crystal, space group, system, functional, remark, top optical phonon [cm-1]
CdCu6Si, P-6m2, -, PET-MAD-S 1.6 (machine-learned potential), without LO-TO splitting, 252
Ag1 F2 H1, "P6₃/mmc, #194", applied [11̄00]–[0001] shear of +3%, r²SCAN, without LO-TO splitting, 2020
C1 Ga2 Ru2 Y1, "P4/mmm, #123", -, r²SCAN, doubtful; without LO-TO splitting, 490
F6 In2 Rb1 Y1, "R3, #146", pressure: 6 GPa, r²SCAN, without LO-TO splitting, 466
In3 Pd2 Pt1, "P4/mmm, #123", -, PBEsol, without LO-TO splitting, 161
ordered InP₀.₂₅Sb₀.₇₅, "P3m1, #156", using the In₄AsSb₃ cell parameters, r²SCAN, without LO-TO splitting, 289
KYO2, P63/mmc, -, r²SCAN, without LO-TO splitting, 520
At3 Br1 N4 Ti4, "Fmm2, #42", -, r²SCAN+D3(BJ), without LO-TO splitting, 776
In2Ga2PSb3, Cm, at 1.5 GPa, r²SCAN, without LO-TO splitting, 342
Ag2 I4 S1, "I4/m, #87", -, PBEsol, without LO-TO splitting, 176
O4 Rh1 Sc1 Zn1, "Imma, #74", under biaxial strain of +1.5% in the (100) plane, r²SCAN, without LO-TO splitting, 638
Bi1 I6 Rh1, "C2, #5", -, r²SCAN+D3(BJ), without LO-TO splitting, 199